* Pt3 Zn4 [No. 166]: SevenNet-l3i5 (machine-learned potential) shear modulus (Hill average) 21.87 GPa, Young's modulus (Hill average) 62.42 GPa, elastic constant C11 183.8 GPa, elastic constant C12 145.7 GPa, elastic constant C13 105.6 GPa, elastic constant C33 203.7 GPa
* CoNiMn2 [P-6m2], on the lattice of CoNiPt2: MACE-MPA-0 (machine-learned potential) shear modulus (Hill average) 34.26 GPa, Young's modulus (Hill average) 83.37 GPa, elastic constant C11 80.79 GPa, elastic constant C12 16.58 GPa, elastic constant C13 28.11 GPa, elastic constant C33 162.1 GPa